Simulation summary

Q: What does ωB97X-D3(BJ) give for gaseous SnH2Et⁺ (singlet, cation of: ethyldihydridotin)?
A: The Sn-H distance (center to ligand) is 1.688 Å, the Sn-C distance (center to ligand) is 2.105 Å, the smallest C-Sn-H angle is 121 degrees, the largest C-Sn-H angle is 123 degrees and the H-Sn-H angle is 116 degrees.

Q: What does DFT-r2SCAN give for Sb on Zn's site in wurtzite ZnO (P63mc) (charge +3, atom: O with 1 Sb at 1.93 Å and 3 Zn at 2.08 to 2.16 Å, 1.9 Å from the defect)?
A: The Bader charge of O (ground state) is -1.25 e and the change in the Bader charge of O (from the perfect crystal) is 0.02 e.

Task: estimate the optB88-vdW//rev-vdW-DF2 result for the reaction H2* + F* → HF* + H* on Mo(110) precovered with 8.0 O per nm² (1.12 nm² cell) (remark: the same calculation in rev-vdW-DF2 missed its lab check on clean surfaces' barriers).
Answer: activation barrier from the separately adsorbed reactants 0.99 eV and reverse activation barrier from the separately adsorbed products 0.53 eV

Q: What does DFT-r2SCAN give for RuAl (CsCl prototype), Σ5 (310)[001] symmetric tilt GB, P on Al site (1 solute atom per 0.84 nm²) (remark: not checked against measurements)?
A: The Rice-Wang change in the work of separation per solute atom (negative if embrittling) (solute at its most stable site on either fracture surface) is -0.02 eV, the change in the work of separation per area (solute at its most stable site on either fracture surface) is 0.00 J/m² and the free-surface segregation energy from a substitutional site in bulk RuAl (negative if bound) (solute at its most stable site on either fracture surface) is -0.63 eV.

Task: estimate the transition-state theory with Eckart tunneling on ωB97M-V//ωB97X-D3(BJ) result for the protonolysis reaction TaCl5(g) + H2O2(g) → Ta(OOH)Cl4(g) + HCl(g) (remark: this method missed its lab check on rates).
Answer: log10 of the reaction probability per collision (100 °C, high-pressure limit) -6.7, log10 of the reaction probability per collision (200 °C, high-pressure limit) -6.3, log10 of the reaction probability per collision (300 °C, high-pressure limit) -6.0 and log10 of the reaction probability per collision (400 °C, high-pressure limit) -5.7

Q: What does r²SCAN+rVV10//rev-vdW-DF2 give for the dissociation of cyclo[CH2CH2CH2CHCHCH]* into chd* and H* on the Ru(0001) surface (chd: 1,3-cyclohexadiene) (remark: the same calculation in rev-vdW-DF2 missed its lab check)?
A: The activation barrier from the adsorbed reactant is 0.44 eV.

Q: What does LAK on r²SCAN geometries give for an In atom (bonded to 6 O at 2.13 to 2.28 Å) in amorphous In-Ga-Zn oxide (In:Ga:Zn = 10:1:1) (defect-free, quenched sample 3) (remark: such values missed their lab check, which had only other elements; a learned potential made the glass)?
A: The quadrupole coupling C_Q of ¹¹⁵In is 82 MHz.

Task: estimate the harmonic transition-state theory on rev-vdW-DF2 result for the reaction CH2CHC(O)CHCCHC* + O* → CHCHC(O)CHCCHC* + OH* on Ni(111) (remark: this method missed its lab check on barriers).
Answer: log10 of the forward rate constant in s⁻¹ (200 °C, per site at unit coverages) -1.7, log10 of the forward rate constant in s⁻¹ (300 °C, per site at unit coverages) 0.9, log10 of the forward rate constant in s⁻¹ (400 °C, per site at unit coverages) 2.7 and log10 of the backward rate constant in s⁻¹ (300 °C, per site at unit coverages) 3.4

Q: What does r²SCAN+rVV10 give for isolated Ag atom on free-standing monolayer 1H-MoS2 with one Nb-for-Mo substitution (relaxed adsorption geometry)?
A: The Bader charge of Ag is 0.57 e, the Hirshfeld moment of Ag is 0.00 μB, the net spin moment is 0 μB, the shortest Ag-S distance is 2.54 Å and the shortest Ag-Nb distance is 3.23 Å.

Q: What does r²SCAN+rVV10 give for w-GaN:Sc with Sc at 50% of cation sites (ε = -1% (biaxial), (0001) film, Ga24Sc24N48 SQS supercell, collective wurtzite-to-wurtzite inversion via the layered-hexagonal geometry) (remark: not checked against measurements)?
A: The switching barrier is 228.0 meV per formula unit and the energy of the reversed state relative to the start, with the dopants left in place is 1.4 meV per formula unit.

Task: estimate the rev-vdW-DF2 result for CCHCHCHC* → CHCHCHC* + C* on O/Rh(111) (O precoverage = 6.0 nm⁻²) (slab area 1.01 × 10⁻¹⁴ cm² per cell).
Answer: C-C distance in the transition state (breaking bond) 2.46 Å, magnitude of the transition state's imaginary frequency (rigid slab) 89 cm-1, net Bader charge on the adsorbate in the transition state -0.58 e and zero-point correction to the forward barrier -0.06 eV

Q: What does rev-vdW-DF2//r²SCAN+rVV10 give for the reaction Zr(hfac)3* + F* + Hhfac(g) → Zr(hfac)4* + HF(g) at a top Zr atom (originally bonded to 6 F) on β-ZrF4(-111) slab (periodic surface cell, 1.80 nm² in area) (remark: not checked against measurements; a state may be metastable; crowded by its periodic images)?
A: The reaction energy of the ligand's uptake is 0.71 eV.

Task: estimate the ωB97X-D3(BJ) result for gaseous InCl3(NHMe2)⁻ (doublet, anion of: trichloro(dimethylamine)indium).
Answer: highest Hirshfeld spin population on one Cl atom 0.15 and Hirshfeld spin population on the dimethylamine ligand 0.01

Task: estimate the RPBE//PBE0-D3(BJ) result for the gas-phase reaction Si3H8 → SiH3SiHSiH3 + H (remark: not checked against measurements).
Answer: reaction enthalpy at 298 K 332.3 kJ/mol

Task: estimate the rev-vdW-DF2//r²SCAN+rVV10 result for the reaction GaH(g) + H* → GaH2* (insertion in a surface bond) at a surface N atom on H-covered GaN(000-1) (H on three top atoms in four, 1.05 nm² cell) (remark: not checked against measurements).
Answer: activation barrier (from the adsorbed state) 1.25 eV, transition-state energy (relative to the separated reactants) -0.08 eV and reverse barrier 1.28 eV

Task: estimate the PBEsol ΔSCF on r²SCAN geometries result for the Si_i-In_Si associate in Si (charge +1, atom: In with 5 Si at 2.42 to 2.72 Å, part of the defect) (remark: such values missed their lab check, which had only other elements; one k-point can split like atoms by about 0.3 eV; less sure, as charge may have moved towards the hole).
Answer: core-level In 3d binding-energy shift (relative to In on Si's site at charge -1) 1.48 eV

Q: What does optB88-vdW//r²SCAN+rVV10 give for the reaction HfCl4 → HfCl3* + Cl* at a full inhibitor layer of butylamine (bound by BuNH2 + OH* → C4H10N* + H2O; 4.2 per nm²), less one molecule per cell, on amorphous HfO2 surface bearing 6.7 OH groups per nm² (1.19 nm² of surface per supercell) (remark: not checked against measurements; an unconfirmed saddle; one patch of a glass that a learned potential made)?
A: The transition-state energy (relative to the separated reactants) is -1.74 eV, the activation barrier (from the adsorbed state) is 0.22 eV and the shift of the transition-state energy by the inhibitor (inhibited less uninhibited surface, each at its best site) is 0.27 eV.

Task: estimate the rev-vdW-DF2 result for the reaction CH2NH2* → CHNH2* + H* on Si-terminated Mo3Si(110).
Answer: C-H distance in the transition state (breaking bond) 1.73 Å, magnitude of the transition state's imaginary frequency (rigid slab) 699 cm-1, net Bader charge on the adsorbate in the transition state -0.98 e and zero-point correction to the forward barrier -0.16 eV

Q: What does HSE06 ΔSCF on r²SCAN+rVV10 geometries give for an O atom (in C4H12NO3Si; bonded to C and O; accepting an H bond from O) of the adsorbed product of the step O-SiMe2(NMe2)* + O3 → O-SiMe(NMe2)(CH2-OOOH)* (earlier: SiMe2(NMe2)2 binds at O-H and loses NMe2 as HNMe2) on α-cristobalite SiO2(101) slab with single (Q3) silanols at a coverage of 4.9 nm⁻² (θ = 0.61 nm⁻²) (remark: not checked against measurements; the product may have lower forms)?
A: The core-level O 1s binding-energy shift (relative to O bonded to O in gaseous O3) is -2.28 eV.

Task: estimate the transition-state theory on r²SCAN+rVV10 result for the reaction [C6H5S]* + MoO2Cl2 → Cl* + [C6H5S]MoO2Cl at a full inhibitor layer of benzenethiol (bound by PhSH + NH2* → C6H5S* + NH3; 3.4 per nm²), less one molecule per cell, on amorphous Si3N4 with 4.3 NH2 and 4.3 NH per nm² (1.16 nm² cell, gas at 10 Pa) (remark: not checked against measurements; its edge-sharing tetrahedra may be unusually reactive; one patch of a glass that a learned potential made; the slab has a lower form; with estimated vibrations).
Answer: log10 of the net rate per site in s⁻¹, ignoring competing reactions (250 °C) -10.5, log10 of the net rate per site in s⁻¹, ignoring competing reactions (400 °C) -8.2 and log10 of the net rate per site in s⁻¹, ignoring competing reactions (550 °C) -6.7

Q: What does scalar-relativistic LDA give for the H + Ge system (two neutral atoms in free space) (pair energy minus the sum of the isolated-atom energies, lowest state found) (remark: not checked against measurements)?
A: The interaction energy (0.25 Å apart) is 421.6 eV, the interaction energy (0.3 Å apart) is 273.2 eV, the interaction energy (0.35 Å apart) is 185.5 eV, the interaction energy (0.4 Å apart) is 131.3 eV, the interaction energy (0.45 Å apart) is 96.20 eV and the interaction energy (0.5 Å apart) is 72.30 eV.

Q: What does ωB97X-D3(BJ) give for gaseous Si(NMe2)(OEt) (name: (dimethylamido)(ethoxo)silicon)?
A: The Hirshfeld charge on the Si atom is 0.20 e, the Hirshfeld charge on the dimethylamido ligand is -0.06 e and the Hirshfeld charge on the ethoxo ligand is -0.14 e.

Task: estimate the PBEsol on rescaled r²SCAN geometries result for the Zn_Cu-N_i pair in Cu (#225) (3.16 Å pair in a 108-site cell, 3 host atoms common to both first shells, N–Cu coordination number 6) (remark: not checked against measurements).
Answer: binding energy (positive if they attract) 0.009 eV

Q: What does DFT-r2SCAN give for amorphous In-Ti oxide (In:Ti = 5:1) (remark: a learned potential made the glass; not checked against measurements)?
A: The share of In atoms with coordination number 4 is 2 %, the share of In atoms with coordination number 5 is 34 %, the share of In atoms with coordination number 6 is 61 % and the share of In atoms with coordination number 7 is 3 %.

Q: What does ωB97X-D3(BJ) give for gaseous GeMeF2⁻ (singlet, anion of: difluoro(methyl)germanium)?
A: The Hirshfeld charge on the Ge atom is 0.00 e, the Hirshfeld charge on the methyl ligand is -0.28 e and the Hirshfeld charge on each F atom is -0.36 e.

Task: estimate the ωB97M-V//ωB97X-D3(BJ) result for gaseous HI (name: hydrogen iodide).
Answer: vertical ionization energy 10.21 eV

Task: estimate the r²SCAN+rVV10 result for the reaction O-H* + MoCl5 → O-MoCl4* + HCl at a full inhibitor layer of butylphosphonic acid (bound by BuPO3H2 + OH* → PC4H10O3* + H2O; 3.4 per nm²), less one molecule per cell, on amorphous TiO2 with 4.1 OH per nm² (1.46 nm² cell) (remark: not checked against measurements; from a constrained structure, not a true saddle; one patch of a glass that a learned potential made; the reference layer relaxed to a lower form).
Answer: transition-state energy (relative to the separated reactants) 0.54 eV, activation barrier (from the adsorbed state) 1.76 eV and shift of the transition-state energy by the inhibitor (inhibited less uninhibited surface, each at its best site) 1.52 eV

Q: What does PBE0-D3(BJ) give for the gas-phase reaction AlH2(OtBu) → AlH2(OH) + Me2C=CH2 (remark: not checked against measurements)?
A: The reaction enthalpy at 298 K is 62.1 kJ/mol and the reaction entropy at 298 K and 1 bar is 168 J/(mol K).

Task: estimate the scalar-relativistic LDA result for an isolated pair of neutral Al and Mn atoms (lowest electronic state found, relative to the separate atoms) (remark: not checked against measurements).
Answer: interaction energy (0.15 Å apart) 11062.9 eV, interaction energy (0.2 Å apart) 6311.6 eV, interaction energy (0.25 Å apart) 4002.2 eV, interaction energy (0.3 Å apart) 2692.7 eV, interaction energy (0.35 Å apart) 1817.0 eV and interaction energy (0.4 Å apart) 1260.4 eV

Q: What does PBE0-D3(BJ)//ωB97X-D3(BJ) give for the gas-phase reaction Hf(CH3)2Cp2 + SiH3OH → Hf(OSiH3)(CH3)Cp2 + CH4 (second reactant: a molecular model of a lone silanol, in its smallest model; surface modeled: silica) (remark: not checked against measurements)?
A: The reaction enthalpy at 298 K is -189.3 kJ/mol.

Task: estimate the ωB97M-V/SMD//B3LYP-D4 with 12 explicit outer waters plus a DLPNO-CCSD(T) correction found without them result for the complexation equilibrium [In(C2H4NO2)(H2O)4]²⁺ + C2H4NO2⁻ ⇌ [In(C2H4NO2)2(H2O)2]⁺ + 2 H2O in water (ligand, in any protonation state: glycinate) (remark: the same calculation in ωB97M-V/SMD missed its lab check; the method's mean absolute error on like measurements is 2.3 log units).
Answer: log10 of the binding constant at 25 °C 8.5

Task: estimate the PBE0-D3(BJ)//ωB97X-D3(BJ) result for the gas-phase protolysis Pt(acac)2 + HCOOH → Pt(HCOO)(acac) + Hacac (Hacac: acetylacetone (enol), acac: acetylacetonate) (remark: the same calculation in ωB97M-V missed its lab check on activation energies; the saddle lies below the separated products; part of the path wasn't followed, so the barrier may be higher).
Answer: activation enthalpy at 298 K (from separated reactants, singlet path) 44.9 kJ/mol